| Formula | Case | Theory | Remark | Result |
|---|---|---|---|---|
| CH<sub>3</sub>OH* → CH<sub>2</sub>OH* + H* on Mo(110) precovered with 8.0 O/nm² | surface cell area 1.12 nm² | r²SCAN+rVV10//rev-vdW-DF2 | the same calculation in rev-vdW-DF2 missed its lab check on clean surfaces' barriers; any barrier to entering the layer is left out | energy of the transition state relative to the gas-phase reactant 0.07 eV |
| the reaction Rh(EtCp)(cod)* → Rh(cyclo[CCH2CH2CHCHCH2CH2CH])(EtCp)* + H* on Rh(211) precovered with 1.1 (EtCp) per nm² | 1.78 nm² cell, cod: 1,5-cyclooctadiene | RPBE//rev-vdW-DF2 | DFT didn't follow the whole path | energy of the transition state relative to the gas-phase reactant 2.05 eV |
| elementary step (CH<sub>3</sub>)<sub>3</sub>CNH<sub>2</sub>* → CH<sub>3</sub>C(CH<sub>2</sub>)(CH<sub>3</sub>)NH<sub>2</sub>* + H* on the Ru(0001) surface precovered by 1.9 chd nm⁻² | 1.59 nm² cell, chd: 1,3-cyclohexadiene | optB88-vdW//rev-vdW-DF2 | the same calculation in rev-vdW-DF2 missed its lab check on clean surfaces' barriers; any barrier to entering the layer is left out | energy of the transition state relative to the gas-phase reactant -0.48 eV |
| reaction HBr* → Br* + H* on Al-terminated Al<sub>3</sub>Ta(110) precovered with 7.2 Br per nm² | surface cell area 1.4 nm² | rev-vdW-DF2 | this method missed its lab check on clean surfaces' barriers; the layer has a lower arrangement that the search missed; the surface itself rearranges; may include a further rebuilding of the surface; any barrier to entering the layer is left out; the saddle is mainly another motion than the bond's breaking | energy of the transition state relative to the gas-phase reactant 0.07 eV |
| reaction Ti(N(CH3)2)2Cl2* → Ti(N(CH3)2)2Cl* + Cl* on Si-terminated C54-TiSi2(111) precovered with 13.9 H per nm² | surface cell area 1.36 nm² | RPBE//rev-vdW-DF2 | the surface itself rearranges; may include a further rebuilding of the surface; any barrier to entering the layer is left out | energy of the transition state relative to the gas-phase reactant 1.79 eV |
| dissociation of adsorbed NbBr<sub>5</sub> into adsorbed NbBr<sub>4</sub> and Br on the Cl-covered, Si-terminated NbSi<sub>2</sub>(10-12) surface (7.8 Cl nm⁻²) | surface cell area 1.53 nm² | rev-vdW-DF2 | this method missed its lab check on clean surfaces' barriers; the layer has a lower arrangement that the search missed; the surface itself rearranges; the layer rearranges into a higher form than its reference, and a lower one may exist; any barrier to entering the layer is left out | energy of the transition state relative to the gas-phase reactant 0.11 eV |
| the reaction SiHCl3* → SiHCl2* + Cl* on Ni/Si-terminated NiSi(111) precovered with 1.7 CH2CHCH2 per nm² | 1.16 nm² cell | RPBE//rev-vdW-DF2 | any barrier to entering the layer is left out; the saddle is mainly another motion than the bond's breaking | energy of the transition state relative to the gas-phase reactant 0.89 eV |
| (CH<sub>3</sub>)<sub>3</sub>CNH<sub>2</sub>* → CH<sub>3</sub>C(CH<sub>2</sub>)(CH<sub>3</sub>)NH<sub>2</sub>* + H* on Ir(111) at a MeCp precoverage of 1.9 nm⁻² | surface cell area 1.61 nm² | rev-vdW-DF2 | this method missed its lab check on clean surfaces' barriers; any barrier to entering the layer is left out | energy of the transition state relative to the gas-phase reactant -0.41 eV |
| reaction HCl* → Cl* + H* on Si-terminated TaSi<sub>2</sub>(10-12) precovered with 5.2 Cl per nm² | surface cell area 1.53 nm² | RPBE//rev-vdW-DF2 | any barrier to entering the layer is left out | energy of the transition state relative to the gas-phase reactant 0.41 eV |
| SiH<sub>2</sub>I<sub>2</sub>* dissociation to SiH<sub>2</sub>I* and I* on the Co/Si-terminated CoSi(100) surface at a preadsorbed CH<sub>2</sub>CHCH<sub>2</sub> coverage of 3.4 nm⁻² | surface cell area 1.17 nm² | optB88-vdW//rev-vdW-DF2 | the same calculation in rev-vdW-DF2 missed its lab check on clean surfaces' barriers; the barrier may be too high, as the path starts above the reactants' lowest state; the layer rearranges into a higher form than its reference, and a lower one may exist | energy of the transition state relative to the gas-phase reactant -0.76 eV; energy of the transition state less that on the clean surface, both relative to the gas 1.54 eV |